Crystal, System, Method, Remark, Result
Pb at the Mo(001)/TiN(001) coincidence interface, "1 solute per 0.79 nm², 8:9 surface unit cell match, twist angle 45°, TiN strain -0.7% and -0.7%", DFT (PBEsol), "the same calculation in r2SCAN missed its lab check; an idealized interface, with no sites tried inside the TiN", "Rice-Wang strengthening energy per solute atom (positive = strengthening, negative = embrittling), solute remaining on the TiN surface 0.38 eV"
Co substituting for Al at the Σ3 (111)[1-10] symmetric tilt grain boundary in CsCl-type IrAl, one solute atom per 0.62 nm², RPBE, not checked against measurements; the fracture surfaces are metastable, "Rice-Wang strengthening energy per solute atom (positive = strengthening, negative = embrittling), solute in its most stable site on either fracture surface -0.03 eV"
Ta at the Σ7 (321)[-111] symmetric tilt grain boundary in fcc Ir, one solute atom per 0.83 nm², DFT (r2SCAN), only its sign was checked against measurements, "Rice-Wang strengthening energy per solute atom (positive = strengthening, negative = embrittling), solute in its most stable site on either fracture surface -0.17 eV; change in work of separation per unit area (solute at its most stable site on either fracture surface) -0.03 J/m²"
interstitial H at the Σ5 (310)[001] symmetric tilt grain boundary in rock-salt TiN, solute concentration at the boundary of 1 atom/0.57 nm², DFT (PBEsol), not checked against measurements, "Rice-Wang strengthening energy per solute atom (positive = strengthening, negative = embrittling), solute in its most stable site on either fracture surface -0.55 eV"
In at the Mo(110)/TaN(0001) coincidence interface with Ta-terminated WC-type TaN, "1 solute per 1.05 nm², 15:14 surface unit cell match, twist angle 0.4°, TaN strain 1.4% and -0.7%", DFT (r2SCAN), "this method missed its lab check; an idealized interface, with no sites tried inside the TaN; the host has moments that may be an artifact", "Δ(2γ_int) per solute atom in the Rice-Wang model, solute on the Mo fracture surface (negative = embrittling) -1.84 eV; W_sep(segregated) − W_sep(clean), solute on the Mo free surface -0.28 J/m²"
N at the Rh(111)/TiN(001) coincidence interface, "1 solute per 1.00 nm², 16:11 surface unit cell match, twist angle 4.3°, TiN strain 2.4% and -0.8%", DFT (r2SCAN), "this method missed its lab check; an idealized interface, with no sites tried inside the TiN; the host has moments that may be an artifact", "Rice-Wang strengthening energy per solute atom (positive = strengthening, negative = embrittling), solute remaining on the TiN surface 0.42 eV; change in interfacial work of separation ΔW_sep per area, solute on the TiN side after fracture 0.07 J/m²"
P at the fcc Cu Σ7 (321)[1̄11] symmetric tilt GB, solute concentration at the boundary of 1 atom/0.96 nm², RPBE, only its sign in r2SCAN was checked against measurements, "Rice-Wang strengthening energy per solute atom (positive = strengthening, negative = embrittling), solute in its most stable site on either fracture surface -0.47 eV"
Cu substituting for Mo at the (103)[010] symmetric tilt grain boundary in C11b MoSi2, one solute atom per 0.99 nm², RPBE, not checked against measurements, "Rice-Wang strengthening energy per solute atom (positive = strengthening, negative = embrittling), solute in its most stable site on either fracture surface -2.11 eV"
Ge substituting for Al at the (211) twin boundary in θ-CuAl2, one solute atom per 0.74 nm², DFT (r2SCAN), not checked against measurements, "Rice-Wang strengthening energy per solute atom (positive = strengthening, negative = embrittling), solute in its most stable site on either fracture surface -0.40 eV; change in work of separation per unit area (solute at its most stable site on either fracture surface) -0.09 J/m²; free-surface segregation energy ΔE_seg^FS in CuAl₂, relative to the solute on a substitutional bulk site, for the most stable site on either fracture surface (negative = segregation favored) -0.42 eV"
Ta substituting for Si at the (131) twin boundary in C54 TiSi2, "one solute atom per 0.73 nm², with a the shortest axis and c the longest", DFT (r2SCAN), not checked against measurements, "Rice-Wang strengthening energy per solute atom (positive = strengthening, negative = embrittling), solute in its most stable site on either fracture surface -0.03 eV; change in work of separation per unit area (solute at its most stable site on either fracture surface) -0.01 J/m²; free-surface segregation energy ΔE_seg^FS in TiSi₂, relative to the solute on a substitutional bulk site, for the most stable site on either fracture surface (negative = segregation favored) -1.07 eV"
Cu-for-Si substitution at the Ru(0001)/Si-terminated CoSi₂(111) CSL interface, "solute coverage 1 atom per 0.86 nm², 7:13 coincidence cell, 5.2° rotation, Ru strained 2% and 2%", DFT (r2SCAN), "this method missed its lab check; an idealized interface, with no sites tried inside the Ru; the conductor would break within itself first", "Rice-Wang strengthening energy per solute atom (positive = strengthening, negative = embrittling), solute remaining on the CoSi₂ surface 0.24 eV; change in interfacial work of separation ΔW_sep per area, solute on the CoSi₂ side after fracture 0.04 J/m²"
Mg substituting for Al at the coincidence interface of Al-terminated θ-CuAl₂(001) with TiN(001), "1 solute per 0.72 nm², 1:4 surface unit cell match, twist angle 0°, TiN strain 0.3% and 0.3%", DFT (PBEsol), "the same calculation in r2SCAN missed its lab check; an idealized interface, with no sites tried inside the TiN", "Rice-Wang strengthening energy per solute atom (positive = strengthening, negative = embrittling), solute remaining on the CuAl₂ surface -0.34 eV"
interstitial B at the Si-terminated CoSi₂(111)/N-terminated WC-type TaN(0001) coincidence interface, "1 solute per 0.86 nm², 7:12 surface unit cell match, twist angle 10.9°, TaN strain -2.2% and -2.2%", DFT (r2SCAN), "this method missed its lab check; an idealized interface, with no sites tried inside the TaN; it's nearly two separate defects in one place; a lower structure may exist; the clean interface may be only metastable; on the faces it's nearly two separate defects; the conductor would break within itself first; the fracture surfaces are metastable", "Rice-Wang strengthening energy per solute atom (positive = strengthening, negative = embrittling), solute remaining on the CoSi₂ surface 0.63 eV; change in interfacial work of separation ΔW_sep per area, solute on the CoSi₂ side after fracture 0.12 J/m²"
Ta at the Σ9 (114)[1-10] symmetric tilt grain boundary in bcc W, one solute atom per 0.85 nm², RPBE, only its sign in r2SCAN was checked against measurements, "Rice-Wang strengthening energy per solute atom (positive = strengthening, negative = embrittling), solute in its most stable site on either fracture surface 0.40 eV"
Ru impurity at the coincidence-matched Rh(111)/bilayer-graphene heterointerface, "interfacial area of 0.81 nm² per solute, 13:16 surface-cell matching, rotated 13.9°, strains of -1.6% and -1.6% applied to the graphene", rev-vdW-DF2, "the same calculation in r2SCAN missed its lab check; an idealized interface, with no sites tried inside the graphene", "Δ(2γ_int) per solute atom in the Rice-Wang model, solute on the Rh fracture surface (negative = embrittling) 0.01 eV"
"Si-site P at the commensurate MoSi₂(110)/TaN(0001) heterointerface, with tetragonal MoSi₂ and Ta-terminated TaN of WC type", "1 solute per 0.71 nm², 4:9 surface unit cell match, twist angle 0.1°, TaN strain 2.8% and 2.5%", RPBE, "the same calculation in r2SCAN missed its lab check; an idealized interface, with no sites tried inside the TaN; the conductor would break within itself first", "Rice-Wang strengthening energy per solute atom (positive = strengthening, negative = embrittling), solute remaining on the MoSi₂ surface 0.00 eV"
substitutional Co on Ru sites at the RuAl(110)/TiN(111) interface (N-terminated TiN), "1 solute per 1.64 nm², 13:21 surface unit cell match, twist angle 11.3°, TiN strain 1.7% and -1.2%", RPBE, "the same calculation in r2SCAN missed its lab check; an idealized interface, with no sites tried inside the TiN", "Rice-Wang strengthening energy per solute atom (positive = strengthening, negative = embrittling), solute remaining on the RuAl surface 0.49 eV"
Cu at the coincidence interface of Rh(111) with N-terminated wurtzite AlN(000-1), "one solute atom per 0.75 nm², matched at 4:3 surface cells, rotated by 30°, AlN strained by -0.1% and -0.1%", RPBE, "the same calculation in r2SCAN missed its lab check; an idealized interface, with no sites tried inside the AlN", "Δ(2γ_int) per solute atom in the Rice-Wang model, solute on the Rh fracture surface (negative = embrittling) 0.14 eV"
Ru at the Σ11 (113)[11̄0] STGB in bcc Mo, solute concentration at the boundary of 1 atom/0.99 nm², DFT (PBEsol), only its sign in r2SCAN was checked against measurements, "Rice-Wang strengthening energy per solute atom (positive = strengthening, negative = embrittling), solute in its most stable site on either fracture surface 0.10 eV"
O at the coincidence interface of Cu(111) with Mo(110), "one solute atom per 1.11 nm², matched at 10:8 surface cells, rotated by 5.3°, Mo strained by 0.3% and -1.7%", RPBE, "the same calculation in r2SCAN missed its lab check; an idealized interface, with no sites tried inside the Mo; the conductor would break within itself first", "Δ(2γ_int) per solute atom in the Rice-Wang model, solute on the Cu fracture surface (negative = embrittling) -0.18 eV"
Pd at the coincidence interface of Mo(110) with O-terminated α-quartz SiO2(0001), "one solute atom per 1.19 nm², matched at 17:6 surface cells, rotated by 4.7°, SiO2 strained by -0.9% and -4.3%", DFT (PBEsol), "the same calculation in r2SCAN missed its lab check; an idealized interface, with no sites tried inside the SiO2; the partner has distorted; the conductor would break within itself first; the fracture surfaces are metastable; the bare oxygen-rich face may have a lower form", "Δ(2γ_int) per solute atom in the Rice-Wang model, solute on the Mo fracture surface (negative = embrittling) -1.05 eV"
F at the coincidence interface of Ir(111) with N-terminated WC-type TaN(0001), "one solute atom per 1.02 nm², matched at 16:13 surface cells, rotated by 13.9°, TaN strained by 2.7% and 2.7%", DFT (r2SCAN), "this method missed its lab check; an idealized interface, with no sites tried inside the TaN; the fracture surfaces are metastable; the host has moments that may be an artifact", "Δ(2γ_int) per solute atom in the Rice-Wang model, solute on the Ir fracture surface (negative = embrittling) -1.09 eV; W_sep(segregated) − W_sep(clean), solute on the Ir free surface -0.17 J/m²"
Pd impurity at the coincidence-matched Ru(0001)/Ta(110) (bcc) heterointerface, "solute coverage 1 atom per 0.76 nm², 6:5 coincidence cell, 19.5° rotation, Ta strained 0.2% and -1.8%", RPBE, "the same calculation in r2SCAN missed its lab check; an idealized interface, with no sites tried inside the Ta; the conductor would break within itself first", "Δ(2γ_int) per solute atom in the Rice-Wang model, solute on the Ru fracture surface (negative = embrittling) -0.42 eV"
interstitial B at a Σ11 (113)[11̄0] symmetric tilt grain boundary in C1-structured CoSi₂, solute concentration at the boundary of 1 atom/0.94 nm², DFT (PBEsol), not checked against measurements; it's nearly two separate defects in one place; on the faces it's nearly two separate defects; the fracture surfaces are metastable; may depend strongly on the coverage, "Rice-Wang strengthening energy per solute atom (positive = strengthening, negative = embrittling), solute in its most stable site on either fracture surface -1.00 eV"
titanium at the coherent interface between copper (111) and bilayer hexagonal BN, "1 solute per 0.66 nm², 1:1 surface unit cell match, twist angle 0°, BN strain 0.7% and 0.7%", rev-vdW-DF2, "the same calculation in r2SCAN missed its lab check; an idealized interface, with no sites tried inside the BN", "Δ(2γ_int) per solute atom in the Rice-Wang model, solute on the Cu fracture surface (negative = embrittling) 0.02 eV"
In at the Cu(001)/TiN(001) coincidence interface, "1 solute per 0.83 nm², 13:9 surface unit cell match, twist angle 33.7°, TiN strain 1.5% and 1.5%", DFT (r2SCAN), "this method missed its lab check; an idealized interface, with no sites tried inside the TiN", "Rice-Wang strengthening energy per solute atom (positive = strengthening, negative = embrittling), solute remaining on the TiN surface 1.21 eV; change in interfacial work of separation ΔW_sep per area, solute on the TiN side after fracture 0.23 J/m²"
interstitial N at the coincidence interface of Si-terminated CoSi2(111) with two sheets of graphene, "interfacial area of 1.10 nm² per solute, 3:7 surface-cell matching, rotated 10.9°, strains of 0.1% and 0.1% applied to the graphene", RPBE+D4, "the same calculation in r2SCAN missed its lab check; an idealized interface, with no sites tried inside the graphene", Rice-Wang work-of-separation change ΔW_sep per segregated atom ending up on the exposed graphene (positive if strengthening) 5.01 eV